r2SCAN+U+rVV10 gives Li₂CoI₄ (I4̄2m, no. 121) a Co 3d orbital occupancy per atom of 7.4, a VBM-referenced center of mass of the occupied Co 3d partial DOS of -3.59 eV, an I 5p orbital occupancy per atom of 5.6 and a VBM-referenced center of mass of the occupied I 5p partial DOS of -1.30 eV.

r2SCAN+rVV10 gives K6SrBr8 (Fm-3m) a K 3p orbital occupancy per atom of 6.0, a VBM-referenced center of mass of the occupied K 3p partial DOS of -11.40 eV, a Br 4p orbital occupancy per atom of 5.8 and a VBM-referenced center of mass of the occupied Br 4p partial DOS of -0.53 eV.